Calculated properties

beryllium selenate (BeSeO4) (I-4) (on the lattice of BeSO4) was studied in r²SCAN, where its bulk modulus equals 49 GPa.